crystal  system  functional  remark  result
amorphous InGaZnO4 with 6.9 OH per nm²  C atom (in a molecule with no bond to the surface; bonded to H, 2 C and Co; one of 5 alike) of intact adsorbed CoCp(CO)2, coverage 0.86 per nm²  r2SCAN+rVV10  one small patch, and a learned potential made the glass; the surface is metastable, as it has a lower form  r(C-H) 1.08 Å; d_C-C 1.42 Å; r(C-Co) 2.09 Å; z − z(top heavy atom of the adsorbate-free surface) 3.5 Å
Si-Cl bond cleavage in Si(SiH₃)₃-Cl (cluster model of halogen-etched Si) by aqueous HF₂⁻  1 further explicit water, etchant at 1 mol/L, associative path  ωB97M-V/C-PCM//B3LYP-D4  this method missed its lab check; with so few waters the barrier may be far off  activation free energy at 25 °C (largest rise from the reactants or any earlier minimum) 17.1 kJ mol⁻¹; log10 k (Eyring, per bond, k in s⁻¹, 25 °C, 1 M etchant) 9.8
bare Co(0001)  ordered monolayer of the alcohol C10H5F17O (R-OH → RO* + ½ H2, R = 1H,1H,2H,2H-perfluorodecyl), 2.72 molecules per nm², 1 per cell  r2SCAN+rVV10 on rev-vdW-DF2 geometries  not checked against measurements; uncertain by about 0.2 μB  change in the ferromagnetic slab's spin magnetic moment on monolayer formation 0.7 μB per molecule
zinc-blende InP  Hᵢ-V_In associate, charge -1, spin 1/2, about Cs symmetry, nucleus: P with 4 In at 2.56 to 2.57 Å, 4.05 Å from the atom with the most spin  DD-PBE0 on HSE06 geometries  the isotropic part lacks core polarization  isotropic ³¹P hyperfine coupling constant 25.0 MHz; axial hyperfine parameter b of phosphorus-31 (with A∥ = a + 2b) 16.2 MHz